First-principles data

Task: estimate the HSE06 on r2SCAN geometries result for a Zn atom (bonded to 4 O; 3.36 Å from the defect) at an O vacancy holding one H (charge -1; as H on metal; the missing O was bonded to 4 Zn; nearest metals Zn at 1.6 Å, Zn at 1.7 Å, Zn at 1.7 Å, Zn at 2.2 Å and Zn at 3.5 Å) in a-GaZnO (Ga:Zn = 1:5) (remark: such values missed their lab check; a learned potential made the glass; metals trap two of the electrons, and in HSE06 such forms are almost never as stable as charge +1).
Answer: quadrupole coupling C_Q of ⁶⁷Zn -15.1 MHz

Task: estimate the LAK on r2SCAN geometries result for a Zn atom (bonded to 4 O at 1.93 to 2.11 Å) in amorphous Ga-Zn oxide (Ga:Zn = 1:1) (defect-free, quenched sample 7) (remark: such values missed their lab check; a learned potential made the glass).
Answer: quadrupole coupling C_Q of ⁶⁷Zn 39.4 MHz